First-principles data

With transition-state theory on rev-vdW-DF2//r2SCAN+rVV10 (no better than guessing on published processes), we obtain for the initial uptake of bis(ethylbenzene)molybdenum after the inhibitor aniline (100 Pa; a layer with a one-molecule gap in each cell wherever it stays) on bare TiN(100) against amorphous Al2O3 terminated by 7.2 OH per nm² (partial pressure of the precursor: 10 Pa) (remark: this method missed its lab check on sticking probabilities; first steps on ideal surfaces, not a film's selectivity; one patch of a glass that a learned potential made; the limits are for a further step that takes 1 s or no time; the slab has a lower form; this approach missed its lab check on selectivity; uptake on TiN(100) is rough) a lower-bound log₁₀ uptake-rate ratio, TiN(100)/Al2O3, at 250 °C of -4.1, a lower-bound log₁₀ uptake-rate ratio, TiN(100)/Al2O3, at 350 °C of -3.0, a log10 of the TiN(100)/Al2O3 uptake rate ratio, upper limit, at 250 °C of -0.8 and a log10 of the TiN(100)/Al2O3 uptake rate ratio, upper limit, at 350 °C of 2.0.